DFT results

Compound & Case & Functional & Remark & net Bader charge of the lower Ru normalized to interface area [e/nm²] & top Rh net Bader charge per unit interface area [e/nm²] \\
\hline
HCP Ru(0001)–FCC Rh(111) contact & listed from the bottom up, strained by up to 0.3%, close-packed rows parallel & r²SCAN & an idealized interface & 1.3 & -1.3 \\